Computed values

DFT-r2SCAN gives an O vacancy near the interface of ZrO2/SiO2 on Si(001) (2.2 Å into the amorphous SiO2 from interface 1, the upper (001) face of Si against SiO2, at a site bonded to 2 Si, Fermi level at the VBM of Si, against O2 molecules) (remark: one site in one model; not converged with the cell's size; not checked against measurements) a formation energy of the +2 charge state of 7.86 eV and a formation energy of the +1 charge state of 6.73 eV.